When a Si vacancy near the interface of SiO2 on relaxed Si0.5Ge0.5(001) (4.9 Å into the Si0.5Ge0.5 from interface 2, at a site bonded to 2 Ge + 2 Si) is calculated with HISS (remark: one site in one model; a metastable level in HSE06; a nearby site is lower; a lower state of another sort isn't counted; the same calculation in HSE06 missed its lab check), the thermodynamic charge transition level ε(0/-1) referenced to the Si0.5Ge0.5 valence band maximum is 0.72 eV.